Calculated properties

We ran r2SCAN+rVV10 on TlAgPu2Cl8 [#10] and found that its volume is 30 Å³ per atom.

We ran r2SCAN+rVV10 on Sr5Bi2As [#62] and found that its mean Bader basin volume (Sr) is 23.0 Å³, its mean Bader basin volume (Bi) is 58.8 Å³ and its mean Bader basin volume (As) is 47.7 Å³.

When CoNi2Pt6 [#69] is calculated with r²SCAN, the mean Bader charge (Co) is 0.71 e, the mean Bader charge (Ni) is 0.46 e and the mean Bader charge (Pt) is -0.27 e.

When Mg(BF4)F [#15] is calculated with r²SCAN, the quadrupole coupling size (B) is 0.121 MHz and the highest NQR line (B) is 0.067 MHz.

We ran r²SCAN on Mg2PtO4 [#74] and found that its mean Bader charge (Mg) is 1.75 e, its mean Bader charge (Pt) is 1.56 e and its mean Bader charge (O) is -1.27 e.

When Li3CaFeN3 [#148] is calculated with r²SCAN, the magnetisation is 0.40 T and the spin polarisation at Fermi level is 100 %.

When Rb2CdI2Cl2 [#139] is calculated with r2SCAN+rVV10, the electron mass (in the ab plane) is 0.44 m_e and the electron mass (along c) is 0.59 m_e.

We ran r²SCAN on ScZrTi2N4 [P2/m] and found that its states at the Fermi level per eV per atom of its element (Sc 3d) is 0.26, its states at the Fermi level per eV per atom of its element (Zr 4d) is 0.40, its states at the Fermi level per eV per atom of its element (Ti 3d) is 0.94 and its states at the Fermi level per eV per atom of its element (N 2p) is 0.097.